- LaCdAsO (#129), (102) facet: r2SCAN+rVV10 specific surface energy 0.8 J m-2
- Ga3O3N (#44), (100) facet: DFT-r2SCAN specific surface energy 1.6 J m-2
- HfMoAl (#74), (121) facet: DFT-r2SCAN specific surface energy 2.3 J m-2
- LiNdBi (#62), (013) facet: r2SCAN+rVV10 specific surface energy 0.9 J m-2
- SrRh4As2 (#136), (221) facet: DFT-r2SCAN specific surface energy 1.3 J m-2
- ZrTaRu2 (P4/mmm), (212) surface: DFT-r2SCAN specific surface energy 2.2 J m-2
- Ba2Sb3 (P21/c), (10-1) surface: r2SCAN+rVV10 specific surface energy 0.5 J m-2
- Ca32Ti7TaN32 (#1), (1-11) facet: DFT-r2SCAN specific surface energy 1.1 J m-2
- Nd3HoZr4O14 (R-3m), (10-17) surface: DFT-r2SCAN specific surface energy 1.3 J m-2
- MgIrO4 (#13), (120) facet: DFT-r2SCAN specific surface energy 1.1 J m-2
- PbY2O2 (I4/mmm), (101) surface: DFT-r2SCAN specific surface energy 0.9 J m-2
- Pd2BiSe (#187), (20-21) facet: r2SCAN+rVV10 specific surface energy 0.8 J m-2
- NaLi6Au5 (#71), (101) facet: DFT-r2SCAN specific surface energy 0.6 J m-2
- CaAu2Si (#62), (110) facet: DFT-r2SCAN specific surface energy 0.8 J m-2
- Sr8Cr7TeO32 (#1), (-111) facet, spin polarisation off: DFT-r2SCAN specific surface energy 0.4 J m-2
- ordered CdGeAs0.5P1.5 (#5), (310) facet: DFT-r2SCAN (remark: may be polar) specific surface energy 0.8 J m-2